Nb6MoRu [I4/mmm] was studied in DFT (LDA) (remark: doubtful: it includes the strain energy of another functional's geometry), where its ΔHf equals -0.14 eV atom⁻¹.
Within DFT-r2SCAN, PdTl2BrCl5 [I4mm] is found to have a ΔHf of -0.89 eV atom⁻¹.
Within MACE-MPA-0 (machine-learned potential), Hf2ZrTiN4 [C2/m] is found to have a ΔHf of -1.77 eV atom⁻¹.
Ca2NH [Fd-3m] was studied in vdW-DF3-opt2, where its ΔHf equals -0.98 eV atom⁻¹.
NbV3Mo2Al2 [C2] was studied in BEEF-vdW, where its ΔHf equals -0.19 eV atom⁻¹.
Within AM05, Ba2AuSb [P4/mmm] (remark: doubtful: it includes the strain energy of another functional's geometry) is found to have a ΔHf of -0.81 eV atom⁻¹.
Sr8Pd5Au [I-4] was studied in vdW-DF-cx (remark: doubtful: it includes the strain energy of another functional's geometry), where its ΔHf equals -0.57 eV atom⁻¹.
RbNaHgF6 [P312] was studied in DFT-PBEsol, where its ΔHf equals -1.75 eV atom⁻¹.
PtAg3 [I4/mmm] was studied in MACE-MPA-0 (machine-learned potential), where its ΔHf equals 0.01 eV atom⁻¹.
Mg2AgAlSe4 [I-42m] was studied in DFT-r2SCAN, where its ΔHf equals -1.11 eV atom⁻¹.
RuPd2NiGe2 [P42/nmc] was studied in DFT (LDA) (remark: doubtful: it includes the strain energy of another functional's geometry), where its ΔHf equals -0.31 eV atom⁻¹.
In2Al2BAs5 [Cm] was studied in DFT-PBEsol, where its ΔHf equals -0.13 eV atom⁻¹.
MgZn4Se4Te [Cm] was studied in DFT-r2SCAN, where its ΔHf equals -0.90 eV atom⁻¹.
Rh4NiSi2 [R-3m] was studied in vdW-DF-C09 (remark: doubtful: it includes the strain energy of another functional's geometry), where its ΔHf equals -0.56 eV atom⁻¹.
PdPtPTe3 [C2/m] was studied in MACE-MPA-0 (machine-learned potential), where its ΔHf equals -0.27 eV atom⁻¹.
Zr4Ag4Si3Ge5 [I4mm] was studied in DFT-PBEsol, where its ΔHf equals -0.46 eV atom⁻¹.
NiAu8 [I4/mmm] was studied in mBEEF (remark: doubtful: it includes the strain energy of another functional's geometry), where its ΔHf equals 0.02 eV atom⁻¹.
Within r2SCAN+D3(BJ)-ATM, AlZrTaO6 [P42nm] is found to have a ΔHf of -3.35 eV atom⁻¹.
SrCaGa4 [F-43m] was studied in PET-OMAD-S (machine-learned potential), where its ΔHf equals -0.46 eV atom⁻¹.
MgI2 [P3m1] was studied in GAM (remark: doubtful: it includes the strain energy of another functional's geometry), where its ΔHf equals -0.88 eV atom⁻¹. Experimentally, MgI2 (P-3m1) has a formation enthalpy of -86 kcal/mol (298 K).
ZnCd4SeSTe3 [Cm] was studied in DFT-PBEsol, where its ΔHf equals -0.44 eV atom⁻¹.
Within DFT-HSE06, Ti4CoZn3 [P4/mmm] (remark: doubtful: it includes the strain energy of another functional's geometry) is found to have a ΔHf of -0.11 eV atom⁻¹.
Within PET-OMat-S (machine-learned potential), Sn2SiGe3 [I-4m2] is found to have a ΔHf of 0.07 eV atom⁻¹.
Within r2SCAN+D3(BJ), CuBiSeTe [R-3m] is found to have a ΔHf of -0.20 eV atom⁻¹.